DFT results

diamond cubic silicon (space group Fd-3m), Al–vacancy pair (Al<sub>Si</sub>–Vac<sub>Si</sub>), charge 0, spin 1/2, about C2h symmetry, nucleus: Si with 4 Si at 2.36 to 2.39 Å, 4.0 Å from the atom with the most spin, mean of 2 alike | DFT-HSE06 (remark: sensitive to the k-mesh; the isotropic part lacks core polarization) | smallest-magnitude principal value of the ²⁹Si hyperfine tensor: -4.77 MHz | ²⁹Si hyperfine parameter A<sub>2</sub> (principal values ordered by magnitude): -4.85 MHz | largest-magnitude principal value of the ²⁹Si hyperfine tensor: -10.4 MHz